compound  space group  system  method  mean distance to the nearest neighbour [Å]  distance between the film's outermost nuclei [Å]  shortest distance between two atoms [Å]
Ti<sub>2</sub>CN  R-3m, No. 166  (10-10) surface, 3.5-Å-thick slab  GGA-PBE  1.991  2.196  1.956